Simulation summary

formula; symmetry; theory; volume [Å³/atom]
monoclinic ordered Hg₀.₅Cd₀.₅Te₀.₂₅Se₀.₇₅; C2; r2SCANh; 30
orthorhombic In₂GaO₄F; Pnma; r2SCAN; 12
triclinic CsAgHg₂Si₂Te₆; P1̄; r2SCAN+rVV10; 35
Co21PdAl17Te2; P3m1; r2SCAN; 13